{"formula": "trigonal ordered CuS0.5Se0.5", "sg": "#156", "xc": "revPBE", "density of states within about 0.4 eV of the Fermi energy [states/eV per atom]": 0.308}